* CaSrGe (space group F-43m): r2SCAN meta-GGA magnetic moment 0.00 Bohr magnetons per atom
* PrMnCoSi2 (space group I-4m2): r2SCAN meta-GGA bulk modulus B 103 GPa
* CaNi4P3 (space group Pnma): r2SCAN meta-GGA formation energy per atom -0.73 eV atom⁻¹
* Mn2Sr5N6 (space group C2/c), double counting: following, bands: r2scan, kelvin: 600: r2SCAN+DMFT at 600 K share of the density of states projected onto magnetic ions at the poorer gap edge in dynamical mean-field theory (0 if there is no gap or a wide band sets it) 0.00 %
* MgCu2SiS4 (space group Pmn21): r2SCAN+rVV10 formation energy per atom -0.85 eV atom⁻¹
* In2Ba3O6 (space group I4/mmm), light: lamp, lifetime: 1, gap: G0W0, bands: semilocal: AMSET (on r2SCAN's bands) μ_n in the cell 37.0 cm²/(V s), μ_p in the cell 9.0 cm²/(V s)
* Fe4O5 (space group Cmcm): r2SCAN meta-GGA (remark: the magnetic order is undecided) magnetic moment 0.49 Bohr magnetons per atom
* ordered chalcopyrite SnZnP2: G0W0 with spin-orbit coupling computed energy band gap 1.64 eV; vs lab value: band gap 1.66 eV (chalcopyrite, at Γ)
* AlZnSc (space group P63/mmc): r2SCAN meta-GGA cell volume per atom 17.7 A^3/atom
* MoTiN2 (space group Pmmn): r2SCAN meta-GGA (remark: the crystal is unstable) energy released on O2 uptake 8.19 eV per molecule
* C36 Zn2Hf (space group P63/mmc): r2SCAN meta-GGA maximum atomic magnetic moment μ_max 0.61 μ_B, μ_0M 0.25 T, magnitude of the spin polarization at the Fermi level 12 %, energy change from FM to the most stable non-FM ordering 11 meV per magnetic atom
* Ga2PdEr (space group Cmcm): r2SCAN meta-GGA bulk modulus B 111 GPa
* Ru7Ta (space group P-6m2): r2SCAN meta-GGA G 162 GPa, modulus of elasticity 415 GPa
* Sc3S (space group Cmcm): r2SCAN meta-GGA G 50 GPa, modulus of elasticity 122 GPa
* NiLi2Ge2(001) slab (space group P4/mbm), treated as non-magnetic: r2SCAN meta-GGA work function φ 2.34 eV
* Al10MgO16 (space group R3m): diffusion Monte Carlo on cohesion (with LDA's fixed nodes) diffusion Monte Carlo cohesive energy 6.34 eV atom⁻¹